Crystal & Case & Theory & Remark & Molecular adsorption energy, E(surface + molecule) − E(surface) − E(molecule) [eV] \\
\hline
non-crystalline HfO$_{2}$ with 6.7 surface OH groups per square nanometer & Hf(NO3)4 adsorbed on a full inhibitor layer of bis(dimethylamino)dimethylsilane (bound by SiMe2(NMe2)2 + H* → SiC4H12N* + C2H7N; 1.7 per nm²), 1.19 nm² supercell & optB88-vdW//r2SCAN+rVV10 & not checked against measurements; one patch of a glass that a learned potential made & -0.80 \\
Cu (111), bare & bis(ethylcyclopentadienyl)ruthenium adsorbed on a full inhibitor layer of 1,3-diisopropylimidazol-2-ylidene (bound by IiPr → IiPr*; 1.3 per nm²), less one molecule per cell,, 1.48 nm² supercell & rev-vdW-DF2//r2SCAN+rVV10 & not checked against measurements & -1.03 \\
amorphous SiO2 with 4.1 F per nm² & bis(cyclopentadienyl)ruthenium adsorbed, 1.45 nm² cell & optB88-vdW//r2SCAN+rVV10 & not checked against measurements; one patch of a glass that a learned potential made; the slab has a lower form & -0.81 \\
TiN(111), with a full layer of F in the places of the next N & bis(ethylcyclopentadienyl)ruthenium adsorbed, 0.93 nm² cell & optB88-vdW//r2SCAN+rVV10 & not checked against measurements & -0.99 \\